[r2SCAN] Cu (copper) (Fm-3m, #225), substitutional Al-S pair (both on Cu sites), periodic simulation cell of 108 sites (remark: this method missed its lab check on indium's pairs in Cu and Ag): binding energy of the lowest-energy configuration found (positive = attractive) = 0.014 eV